Q: What does PET-MAD-S 1.6 (machine-learned potential) give for TaRu6Ga5 (Cmmm, No. 65)?
A: The volume is 13.9 Å^3/atom.

Q: What does PET-MAD-S 1.6 (machine-learned potential) give for Ta8B3P (P422, No. 89)?
A: The formation energy from the elements is -0.65 eV/atom.